First-principles data

- Sc-doped GaN (P63mc, 6.25% of Ga sites substituted, 2.7×10²¹ cm⁻³), periodic charge-neutral doping, pristine r2SCAN lattice constants, SOC not included: HSE06 on r2SCAN geometries (remark: not checked against measurements) number of delocalized host-band carriers per dopant atom 0.00, calculated forbidden energy gap of the dopant-free host 3.199 eV, calculated HOMO–LUMO gap of the doped supercell over the sampled k-points 3.397 eV